DFT results

At the PBEsol level, Nb3W4Mo in I4/mmm (2.5 GPa) shows a theoretical bandgap of 0.0 eV.

According to HSE06, In2Sb2B3N7 in Imm2 has a theoretical bandgap of 0.0 eV.

According to HSE06, Co2WAl2 in I4/mmm has a theoretical bandgap of 0.0 eV.

At the PBEsol level, K2ScInO4 in P-6m2 (under biaxial strain of +2% in the (0001) plane, other dimensions fixed) shows a theoretical bandgap of 2.2 eV.

At the HSE06 level, MoN in P6_3/mmc (under uniaxial strain of +1.6% in the [1-100] direction) shows a theoretical bandgap of 0.0 eV. In the lab, unstrained MoN (hexagonal, ordered, P63mc) shows a band gap of 0 eV (a metal, no gap).

According to HSE06, CaPdGa in P2_1/c (biaxial ε∥ = +3%, (100) plane) has a theoretical bandgap of 0.0 eV.

At the HSE06+D3 level, C7H9N in Fdd2 (at 1 GPa) shows a theoretical bandgap of 5.3 eV.

At the HSE06+D3(BJ) level, TaWMo2S8 in P3m1 shows a theoretical bandgap of 0.0 eV.

According to TM, Fe6O in P-31m has a theoretical bandgap of 0.0 eV.

According to HSE06+D3(BJ), C10Br8N2 in P21/c (at 3 GPa) has a theoretical bandgap of 3.2 eV.

According to BLYP, TiCoPtAl in F-43m has a theoretical bandgap of 0.0 eV.

At the LDA level, Sc2Sn3N4 in P-3m1 shows a theoretical bandgap of 0.0 eV.

At the HSE06 level, Cs3K2AuBi2 in R-3m shows a theoretical bandgap of 0.9 eV.

According to HSE06, Cd4HgTe2Se3 in Cm (biaxial ε∥ = +3%, (100) plane) has a theoretical bandgap of 0.4 eV.

At the TASK level, MgTlO6Br in P312 shows a theoretical bandgap of 0.3 eV.

According to vdW-DF-C09, Al4N2AsBi in P3m1 (10 GPa) has a theoretical bandgap of 0.0 eV.

At the PBEsol+D3(BJ) level, C10H7Cl2NO3S in P-1 shows a theoretical bandgap of 2.8 eV.

At the MS1 level, Hf4BP3 in Pm-3m (4.5 GPa) shows a theoretical bandgap of 0.0 eV.

At the PBEsol level, LiSb3O4Br2 in Amm2 (+2% biaxial strain in the (100) plane) shows a theoretical bandgap of 1.6 eV.

At the PBEsol level, WV2O6 in P4_2/mnm (under uniaxial strain of -0.75% in the [100] direction) shows a theoretical bandgap of 0.0 eV.

According to HSE06, SrSn3Ti4O12 in Amm2 (under uniaxial strain of -1% in the [010] direction) has a theoretical bandgap of 2.4 eV.

At the PBEsol level, Cu2Se in P-3m1 shows a theoretical bandgap of 0.0 eV. Experimentally, Cu2Se (phase not stated) has a band gap of 1.2 eV (298 K, direct).

At the HSE06 level, InVO4 in Cmcm (+3% biaxial strain in the (001) plane, other dimensions held) shows a theoretical bandgap of 4.6 eV.

At the HSE06 level, Ni3Fe in Pmmn (biaxial ε∥ = -3%, (001) plane) shows a theoretical bandgap of 0.0 eV.